Calculated properties

Cs3Rb2AuBiSb (space group R3m) by MS0 (remark: doubtful) -> directionally averaged hole effective mass (harmonic mean) 1.070 m_e
AgCuAl₂S₄ (space group I-42m) by DFT (r2SCAN) -> directionally averaged hole effective mass (harmonic mean) 0.712 m_e
Ag₂InF₅ (space group Cmcm), -0.5% biaxial strain in the (010) plane by DFT (PBEsol) -> directionally averaged hole effective mass (harmonic mean) 3.067 m_e
NaAlTe₂ (space group P-3m1) by mTASK -> directionally averaged hole effective mass (harmonic mean) 0.395 m_e
Tl₃AgH₄ (space group Imm2) by HLE16 -> directionally averaged hole effective mass (harmonic mean) 0.477 m_e
SrSc₂HfO₆ (space group R-3) by DFT-LDA -> directionally averaged hole effective mass (harmonic mean) 2.742 m_e
PbFCl-type lanthanum fluorosulfide, +1% biaxial strain in the (001) plane, other dimensions held by DFT (PBEsol) -> directionally averaged hole effective mass (harmonic mean) 1.102 m_e, strain energy Es 2.609 meV/atom, half-trace of the in-plane stress tensor (compression negative) 2.225 GPa
Pb₃SnTe₄ (space group C2/m) by DFT (PBEsol) (remark: doubtful) -> directionally averaged hole effective mass (harmonic mean) 0.083 m_e
LiAgNaTaTe₄ (space group P222) by DFT (r2SCAN) (remark: doubtful) -> directionally averaged hole effective mass (harmonic mean) 0.895 m_e
RbNa₂VO₄ (space group I-42m), on the lattice of KNa2VO4 by SCAN+rVV10 (remark: doubtful) -> directionally averaged hole effective mass (harmonic mean) 3.201 m_e
scheelite-type strontium tungstate, -1.5% uniaxial strain along [110] by AK13 (remark: doubtful) -> directionally averaged hole effective mass (harmonic mean) 3.151 m_e
Ba2PbTiO6 (space group Fm-3m), +3% biaxial strain in the (001) plane by vdW-DF-C09 -> directionally averaged hole effective mass (harmonic mean) 1.263 m_e, strain energy Es 21.96 meV/atom, half-trace of the in-plane stress tensor (compression negative) 7.780 GPa
K2Sn4SeS7 (space group P1), +3% biaxial strain in the (010) plane, other dimensions held by DFT (PBEsol) (remark: doubtful) -> directionally averaged hole effective mass (harmonic mean) 2.587 m_e
sulphur trioxide (SO₃) (space group P2₁/c) by rev-vdW-DF2 -> directionally averaged hole effective mass (harmonic mean) 3.536 m_e, median energy of optical transitions 10.13 eV
α-Zn2V2O7 (space group C2/c) by DFT (r2SCAN) -> directionally averaged hole effective mass (harmonic mean) 2.123 m_e
RbK4CuAs2 (space group R-3m), on the lattice of RbK4CuSb2 by DFT (r2SCAN) (remark: doubtful) -> directionally averaged hole effective mass (harmonic mean) 1.139 m_e
strontium stannate (SrSnO₃) (space group Imma), +3.6% uniaxial strain along [010], other dimensions held by hybrid DFT (HSE06) (remark: doubtful) -> directionally averaged hole effective mass (harmonic mean) 1.649 m_e
ScInGaAlAs₄ (space group Pm), at 1 GPa by AM05 -> directionally averaged hole effective mass (harmonic mean) 0.149 m_e
ScGeBiTe₄, 2D slab, +1.5% biaxial strain in its plane by mTASK -> directionally averaged hole effective mass (harmonic mean) 0.540 m_e
C₄H₁₄Cl₂CoN₂O₆ (space group P2₁/c) by WC (remark: doubtful) -> directionally averaged hole effective mass (harmonic mean) 6.444 m_e
NaC₉H₇O₇ (space group P-1), -1.5% uniaxial strain along [001], other dimensions held by DFT (PBEsol) (remark: doubtful: the cell isn't fully relaxed) -> directionally averaged hole effective mass (harmonic mean) 2.602 m_e, strain energy Es 0.509 meV/atom, axial stress under uniaxial loading (tensile positive) -0.890 GPa
InGaAl6Sb8 (space group Cm) by DFT (r2SCAN) -> directionally averaged hole effective mass (harmonic mean) 0.196 m_e
Br₃F (space group Cmc2₁), at 4 GPa by rev-vdW-DF2 -> directionally averaged hole effective mass (harmonic mean) 1.397 m_e
Sr₃SiO (space group Pnma), +6.75% shear strain between [010] and [001] by DFT (r2SCAN) -> directionally averaged hole effective mass (harmonic mean) 0.230 m_e, strain energy Es 13.07 meV/atom, τ 2.376 GPa
gallium dichloride (GaCl₂) (space group Cm) by r²SCAN+rVV10 -> directionally averaged hole effective mass (harmonic mean) 0.835 m_e
Sc2NbSbO8 (space group Cmmm), on the lattice of Sc2BiSbO8 by mTASK -> directionally averaged hole effective mass (harmonic mean) 2.010 m_e
CaBi₂HfO₆ (space group P-6m2) by AM05 (remark: doubtful) -> directionally averaged hole effective mass (harmonic mean) 1.305 m_e
Ba₃Ga₂O₆ (space group I4/mmm), at 10 GPa by DFT (r2SCAN) -> directionally averaged hole effective mass (harmonic mean) 1.180 m_e
Mg₂PtO₄ (space group Cmmm) by DFT (r2SCAN) -> directionally averaged hole effective mass (harmonic mean) 1.630 m_e, GH 74.00 GPa, E_VRH 184.9 GPa, ν_VRH 0.249, aggregate compressional wave velocity VP 5.785 km s⁻¹
AgAuCdSiS4 (space group I-4) by BLYP -> directionally averaged hole effective mass (harmonic mean) 0.899 m_e
Pb₄MgSe₂Te₃ (space group I4mm) by DFT (r2SCAN) (remark: doubtful) -> directionally averaged hole effective mass (harmonic mean) 0.209 m_e
SrCaZnS₃ (space group Cmcm) by DFT (PBEsol) -> directionally averaged hole effective mass (harmonic mean) 0.582 m_e